compound; case; method; remark; result
gaseous GeH2(NMe3); name: dihydrido(trimethylamine)germanium; ωB97X-D3(BJ); -; zero point energy (ZPE) 3.769 eV
gaseous HfCpBr⁻; doublet, anion of: bromo(cyclopentadienyl)hafnium; ωB97X-D3(BJ); -; zero point energy (ZPE) 2.265 eV
gaseous BCl(AsH3)⁺; doublet, cation of: (arsine)chloroboron; ωB97X-D3(BJ); -; "zero point energy (ZPE) 0.795 eV; smallest harmonic wavenumber 84 1/cm; highest normal-mode frequency (harmonic) 2412 1/cm"
gaseous B(vinyl)2⁻; triplet, anion of: divinylboron; ωB97X-D3(BJ); -; zero point energy (ZPE) 2.244 eV
gaseous SnOI; name: iodooxotin; ωB97X-D3(BJ); -; zero point energy (ZPE) 0.055 eV
gaseous BH(NH3); name: amminehydridoboron; ωB97X-D3(BJ); a ground state's spin is unsure; "zero point energy (ZPE) 1.280 eV; smallest harmonic wavenumber 119 1/cm; highest normal-mode frequency (harmonic) 3598 1/cm"
gaseous Ir(acac)(cod)⁺; doublet, cation of: (acetylacetonato)(1,5-cyclooctadiene)iridium; ωB97X-D3(BJ); -; zero point energy (ZPE) 8.170 eV
gaseous GaH3(NH3)⁺; doublet, in loosely held pieces, cation of: amminetrihydridogallium; ωB97X-D3(BJ); -; "zero point energy (ZPE) 1.665 eV; smallest harmonic wavenumber 39 1/cm; highest normal-mode frequency (harmonic) 3535 1/cm"
gaseous HfMeF3⁺; doublet, cation of: trifluoro(methyl)hafnium; ωB97X-D3(BJ); -; "zero point energy (ZPE) 1.049 eV; smallest harmonic wavenumber 64 1/cm; highest normal-mode frequency (harmonic) 3211 1/cm"
gaseous PO(OH)2⁺; singlet, cation of: dihydroxooxophosphorus; ωB97X-D3(BJ); -; "zero point energy (ZPE) 0.939 eV; smallest harmonic wavenumber 387 1/cm; highest normal-mode frequency (harmonic) 3717 1/cm"
gaseous HfH⁺; singlet, cation of: hafnium monohydride; ωB97X-D3(BJ); -; "zero point energy (ZPE) 0.118 eV; harmonic frequency 1903 1/cm"
gaseous Y(EtCp)⁺; doublet, rearranged, cation of: (ethylcyclopentadienyl)yttrium; ωB97X-D3(BJ); -; zero point energy (ZPE) 3.850 eV
gaseous AuBr; name: gold monobromide; ωB97X-D3(BJ); -; "zero point energy (ZPE) 0.016 eV; harmonic frequency 262 1/cm"
gaseous ReO3(OH)⁻; doublet, anion of: hydroxotrioxorhenium; ωB97X-D3(BJ); -; "zero point energy (ZPE) 0.627 eV; smallest harmonic wavenumber 178 1/cm; highest normal-mode frequency (harmonic) 3762 1/cm"
gaseous WClBr2⁺; triplet, cation of: dibromochlorotungsten; ωB97X-D3(BJ); a ground state's spin is unsure; zero point energy (ZPE) 0.079 eV
gaseous PtF; name: platinum monofluoride; ωB97X-D3(BJ); -; "zero point energy (ZPE) 0.037 eV; harmonic frequency 591 1/cm"
gaseous SnCl3(NMe2); name: trichloro(dimethylamido)tin; ωB97X-D3(BJ); -; zero point energy (ZPE) 2.348 eV
gaseous GaMe(OH2)⁺; doublet, cation of: aqua(methyl)gallium; ωB97X-D3(BJ); -; "zero point energy (ZPE) 1.625 eV; smallest harmonic wavenumber 79 1/cm; highest normal-mode frequency (harmonic) 3862 1/cm"
gaseous Si(OEt); name: ethoxosilicon; ωB97X-D3(BJ); -; zero point energy (ZPE) 1.930 eV
gaseous CrO2; name: chromium dioxide; ωB97X-D3(BJ); -; zero point energy (ZPE) 0.148 eV
gaseous WO2S; name: dioxosulfidotungsten; ωB97X-D3(BJ); -; zero point energy (ZPE) 0.212 eV
gaseous IBr⁻; doublet, anion of: iodine monobromide; ωB97X-D3(BJ); -; "zero point energy (ZPE) 0.009 eV; harmonic frequency 145 1/cm"
gaseous FeCl2(CO)3⁻; doublet, anion of: tricarbonyldichloroiron; ωB97X-D3(BJ); -; zero point energy (ZPE) 0.735 eV
gaseous IrH2F2⁻; singlet, anion of: difluorodihydridoiridium; ωB97X-D3(BJ); -; "zero point energy (ZPE) 0.452 eV; smallest harmonic wavenumber 127 1/cm; highest normal-mode frequency (harmonic) 2449 1/cm"
gaseous GaMe2(OMe)⁺; doublet, cation of: methoxodimethylgallium; ωB97X-D3(BJ); -; zero point energy (ZPE) 3.025 eV
gaseous ZrEtCl3⁻; doublet, anion of: trichloro(ethyl)zirconium; ωB97X-D3(BJ); -; zero point energy (ZPE) 1.804 eV
gaseous GaMe2(dmae); name: (2-dimethylaminoethoxo)dimethylgallium; ωB97X-D3(BJ); -; zero point energy (ZPE) 5.951 eV
gaseous SiCl(OH)2⁺; singlet, cation of: chlorodihydroxosilicon; ωB97X-D3(BJ); -; "zero point energy (ZPE) 0.847 eV; smallest harmonic wavenumber 241 1/cm; highest normal-mode frequency (harmonic) 3850 1/cm"
gaseous NBr; name: nitrogen monobromide; ωB97X-D3(BJ); -; "zero point energy (ZPE) 0.046 eV; harmonic frequency 735 1/cm"
gaseous Al(OH)⁺; doublet, cation of: hydroxoaluminium; ωB97X-D3(BJ); -; zero point energy (ZPE) 0.333 eV
gaseous 1,3,5-C6H3F3⁻; doublet, anion of: 1,3,5-trifluorobenzene; ωB97X-D3(BJ); the ion is at best metastable; zero point energy (ZPE) 1.958 eV
gaseous IrO2⁻; singlet, anion of: iridium dioxide; ωB97X-D3(BJ); -; zero point energy (ZPE) 0.138 eV